Computed values

compound	symmetry	functional	remark	result
H-LaBO$_3$	-	DFT-PBE	-	mean bond length between the B site and its 3 nearest neighbours 1.383 Å
InGa2N3	P3m1	mBJ	-	hole effective mass (harmonic mean over directions) 0.502 mₑ
CdMn3Te4	P-3m1	DFT-PBE	not the ground state	near-Fermi-level density of states (DOS, window half-width ≈ 0.2 eV) 0.592 states/eV per atom; spin polarization near the Fermi level 10.45 %; largest local magnetic moment (spin contribution) 3.860 Bohr magnetons
ZrSiC2	R3m	DFT-PBEsol	-	atomic volume 13 Å³ per atom